Simulation summary

Ba4InP4 (P42/nmc) | r2SCAN+rVV10 | K_0: 43 GPa
Sr5As2OSe (Cmc21) | r2SCAN+rVV10 | K_0: 41 GPa